{"formula": "Ca5PaN5", "sg": "#12", "xc": "r2SCAN meta-GGA", "distance to the next valence band [eV]": 0.06}